Simulation summary

crystal; space group; system; method; result
RuSbP(010) surface; Pmn2₁, No. 31; d_slab = 11.1 Å; PBEsol; "⟨d_NN⟩ 2.404 Å; geometric slab thickness excluding atomic radii 10.17 Å; shortest interatomic contact 2.253 Å"
Cu₅Ni₂Pt(100) surface; I4/mmm, No. 139; d_slab = 9.0 Å; PBEsol; "⟨d_NN⟩ 2.457 Å; geometric slab thickness excluding atomic radii 7.307 Å; shortest interatomic contact 2.378 Å"
Pd₂PtCo₃(100) surface; C2/m, No. 12; d_slab = 21.9 Å; r²SCAN; "⟨d_NN⟩ 2.532 Å; geometric slab thickness excluding atomic radii 20.07 Å; shortest interatomic contact 2.443 Å"
Rb2In2As2O; C2/m; (010) surface, 10.7 Å film; HSE06; "⟨d_NN⟩ 2.481 Å; geometric slab thickness excluding atomic radii 9.014 Å; shortest interatomic contact 2.019 Å"
CuAuYSi₂; -; slab cut parallel to the (100) plane, approx. thickness 10 Å, Cd instead of the outermost Au; PBEsol; "⟨d_NN⟩ 2.520 Å; thickness t measured between outermost atomic centres 9.154 Å; nearest-neighbour distance from a substitution site to the rest of the slab 2.628 Å"
IrSc₃O(10-10) surface; R-3c, No. 167; d_slab = 3.5 Å; r²SCAN; "⟨d_NN⟩ 2.159 Å; geometric slab thickness excluding atomic radii 2.305 Å; shortest interatomic contact 2.046 Å"
Al₃Zr₅(101) surface; I4/mcm, No. 140; d_slab = 7.2 Å; r²SCAN; "⟨d_NN⟩ 2.835 Å; geometric slab thickness excluding atomic radii 5.783 Å; shortest interatomic contact 2.772 Å"
Sc5Sb4Se; Immm; (001) surface, 10.1 Å film; r²SCAN; "⟨d_NN⟩ 2.858 Å; geometric slab thickness excluding atomic radii 8.478 Å; shortest interatomic contact 2.786 Å"
CaY4Rh5; P4/mmm; (110) surface, 7.2 Å film; r²SCAN; "⟨d_NN⟩ 2.854 Å; geometric slab thickness excluding atomic radii 5.092 Å; shortest interatomic contact 2.707 Å"
Al₅Ru₆Mo(001) surface; Immm, No. 71; d_slab = 19.0 Å; r²SCAN; "⟨d_NN⟩ 2.573 Å; geometric slab thickness excluding atomic radii 16.98 Å; shortest interatomic contact 2.519 Å"
Ti₂TaO₆(11-20) surface; P-31m, No. 162; d_slab = 9.9 Å; r²SCAN; "⟨d_NN⟩ 1.886 Å; geometric slab thickness excluding atomic radii 9.427 Å; shortest interatomic contact 1.822 Å"
μ-Fe₇W₆(10-11) surface; -; d_slab = 12.0 Å; PBEsol; "⟨d_NN⟩ 2.442 Å; geometric slab thickness excluding atomic radii 11.48 Å; shortest interatomic contact 2.293 Å"
InZnRhSr(11-20) surface; R3m, No. 160; d_slab = 4.4 Å; r²SCAN; "⟨d_NN⟩ 2.660 Å; geometric slab thickness excluding atomic radii 2.841 Å; shortest interatomic contact 2.425 Å"
FeB; Cmcm; (100) surface, 5.7 Å film; PBEsol; "⟨d_NN⟩ 1.919 Å; geometric slab thickness excluding atomic radii 4.129 Å; shortest interatomic contact 1.763 Å"
InSiO₃(11-20) surface; P-31m, No. 162; d_slab = 7.1 Å; HSE06; "⟨d_NN⟩ 1.780 Å; geometric slab thickness excluding atomic radii 6.591 Å; shortest interatomic contact 1.621 Å"
CuGePS(11-20) surface; R3m, No. 160; d_slab = 7.5 Å; r²SCAN; "⟨d_NN⟩ 2.238 Å; geometric slab thickness excluding atomic radii 6.216 Å; shortest interatomic contact 2.162 Å"